Computed values

crystal, case, theory, remark, "Ga 1s binding energy shift without final-state effects, relative to the Ga average in the defect-free film [eV]", change in the atom's initial-state Ga 1s binding energy on introducing the defect [eV]
reduced-density amorphous InGaZnO4 (ρ = 4.75 g cm⁻³), "Ga atom (with a share of the trapped electrons; neighbours O at 1.86, 1.87 and 2.00 Å; nearest metal In at 2.77 Å; 1.63 Å from the defect) at an O vacancy (charge 0; the missing O was bonded to 1 In and 1 Ga; nearest metals In at 1.6 Å, Ga at 1.6 Å, In at 3.2 Å, Zn at 3.6 Å and Ga at 3.8 Å)", r2SCAN meta-GGA, not checked against measurements; a learned potential made the glass; with the core hole its sign may differ, 0.38, 0.58
amorphous 2:1:1 indium-gallium-zinc oxide, "Ga atom (bonded to 6 O; to 5 O without the defect; 2.83 Å from the defect) at interstitial H (charge +1; as a hydroxyl; nearest metals In at 2.6 Å, In at 2.8 Å, Ga at 2.8 Å, In at 2.9 Å and Ga at 3.1 Å)", r2SCAN meta-GGA, "not checked against measurements; a learned potential made the glass; without the cell's charged background, about 0.2 eV higher per unit of positive charge; with the core hole its sign may differ", 0.48, 0.34